Task: estimate the DFT (PBEsol) result for a neutral Mn vacancy in MnNi2Si in Fm-3m (32-atom cell).
Answer: near-Fermi-level density of states (DOS, window half-width ≈ 0.4 eV) 0.680 states/eV per atom, spin polarization near E_F -28.52 %, total magnetic moment per cell 26.59 μB and maximum local spin moment 3.225 μB